Calculated properties

Q: What does PBEsol ΔSCF on r2SCAN+rVV10 geometries give for an F atom (bonded to 2 Hf of the surface; one of 2 alike) of reacted XeF2 (split into Xe (on Hf) and 2 × F (on Hf)) on bare, unpassivated (001) surface of the monoclinic polymorph of HfO2 (coverage 0.95 per nm²) (remark: its lab check passed, but had no case like this; the surface is metastable, as it has a lower form; other products may be lower)?
A: The BE(F 1s) relative to E_vac of the surface prior to adsorption (single-line experimental calibration) is 690.34 eV.